formula & symmetry & theory & heat of formation [eV/atom] \\
\hline
Co(VO)2(PO4)2 & P21/c & r2SCAN+U & -2.38 \\